First-principles data

When the reaction H$_2$* → 2 H* on CH$_3$-precovered (8.8 nm⁻²), Al/Ir-terminated IrAl(110) (in-plane cell area 1.02 nm²) is calculated with rev-vdW-DF2 (remark: the barrier may be too low, as DFT didn't follow the whole path), the H-H distance in the transition state (breaking bond) is 1.18 Å, the magnitude of the transition state's imaginary frequency (rigid slab) is 656 cm-1, the net Bader charge on the adsorbate in the transition state is -0.51 e and the zero-point correction to the forward barrier is 0.03 eV.